Simulation summary

Compound  Space group  Case  experiment  Theory  Result
Ba3ThS7  Imm2  (110) surface  -  r2SCAN+rVV10  surface formation energy 0.68 J/m2
Fe1 Ge3 (010) surface  P-1  -  -  r²SCAN  surface formation energy 0.57 J/m2
B1 C2 Sc2  I4/mmm  -  -  r²SCAN  phonon-limited electrical resistivity at 300 K in the lowest-resistivity direction 12.17 μΩ·cm
CaAl2O4  P21  -  -  r²SCAN  shear elastic modulus 50 GPa; elastic modulus 126 GPa
ferroelectric LiTaO3  R3c  -  band gap 4.7 eV  G0W0 with spin-orbit coupling  calculated electronic band gap 5.77 eV
Cd5 O1 S4  I-4m2  -  -  phonons at Γ and the response to a field (r2SCAN)  static dielectric constant used in AMSET 9.9; effective energy of the polar optical phonons 39 meV
ordered MgTe0.75Se0.25  P-4m2  -  -  r2SCAN+rVV10  minimum optical phonon frequency at q = 0 46 cm⁻¹; highest optical phonon frequency for q → 0 including the nonanalytic term 305 cm⁻¹; average frequency of the IR-active modes 249 cm⁻¹
Cl2 Te2 Th1  C2/m  -  -  HSE06  net magnetic moment μ 0.00 μ_B/atom